When V₃Cr (P4/mmm) is calculated with HISS, the electronic DOS in a window of about ±0.2 eV centered on the Fermi energy is 0.814 states/eV per atom and the ⟨vF⟩ is 4.785 10⁵ m/s.
We ran DFT (LDA) on AlB2-type MgB₂ (strained +4.5% in shear between [11̄00] and [112̄0]) and found that its electronic DOS in a window of about ±0.2 eV centered on the Fermi energy is 0.227 states/eV per atom, its ⟨vF⟩ is 8.464 10⁵ m/s, its strain energy Es is 10.89 meV per atom and its shearing stress (τ) is 8.444 GPa.
When TiW₃ (Immm) is calculated with DFT (r2SCAN), the electronic DOS in a window of about ±0.2 eV centered on the Fermi energy is 0.716 states/eV per atom, the ⟨vF⟩ is 4.493 10⁵ m/s, the intraband plasma frequency ωp (isotropic average) is 5.771 eV and the direction-averaged resistivity scaling figure of merit (ρ0λ) is 8.866 10⁻¹⁶ Ω m².
When MgV₂S₄ (C2/m) is calculated with DFT (r2SCAN) (remark: doubtful: a missing or small moment may come from starting with too little spin, or none), the electronic DOS in a window of about ±0.2 eV centered on the Fermi energy is 0.518 states/eV per atom.
When GaO (P63mc) is calculated with WC, the electronic DOS in a window of about ±0.2 eV centered on the Fermi energy is 0.354 states/eV per atom, the ⟨vF⟩ is 5.287 10⁵ m/s and the energy per atom referenced to the Immm structure is 487.8 meV per atom.
We ran DFT-PBEsol on Pt₈Cu (I4/mmm) and found that its electronic DOS in a window of about ±0.2 eV centered on the Fermi energy is 1.288 states/eV per atom, its isotropic shear modulus μ (Hill approximation) is 85.67 GPa, its E_VRH is 232.9 GPa, its elastic modulus C11 is 401.9 GPa, its elastic modulus C12 is 192.2 GPa and its elastic modulus C13 is 235.7 GPa.
We ran vdW-DF3-opt1 on WPtHg (P4/nmm) and found that its electronic DOS in a window of about ±0.2 eV centered on the Fermi energy is 0.482 states/eV per atom.
We ran LDA (VWN) on CoPt₈ (I4/mmm) (15 GPa) and found that its electronic DOS in a window of about ±0.2 eV centered on the Fermi energy is 1.378 states/eV per atom, its spin polarisation of the electronic states near the Fermi level is -33.86 % and its largest single-site spin moment (m_max) is 2.006 Bohr magnetons.
We ran N12 on Cs2RbCdF6 (C2/m) and found that its electronic DOS in a window of about ±0.2 eV centered on the Fermi energy is 0.935 states/eV per atom.
We ran optPBE-vdW on ZrTiPd (P4/nmm) (+1.6% biaxial (001) strain at constant perpendicular cell length) and found that its electronic DOS in a window of about ±0.2 eV centered on the Fermi energy is 0.884 states/eV per atom, its strain energy Es is 7.110 meV per atom and its half-trace of the in-plane stress tensor (compression negative) is 4.128 GPa.
When Zr₂TiGa (P4/mmm) is calculated with WC, the electronic DOS in a window of about ±0.2 eV centered on the Fermi energy is 0.871 states/eV per atom and the ⟨vF⟩ is 2.782 10⁵ m/s.
When IrPdO4 (Cmmm) (+1.5% biaxial strain in the (001) plane) is calculated with DFT (r2SCAN), the electronic DOS in a window of about ±0.2 eV centered on the Fermi energy is 0.331 states/eV per atom, the spin polarisation of the electronic states near the Fermi level is 0.17 %, the largest single-site spin moment (m_max) is 0.510 Bohr magnetons, the strain energy Es is 5.292 meV per atom and the half-trace of the in-plane stress tensor (compression negative) is 5.067 GPa.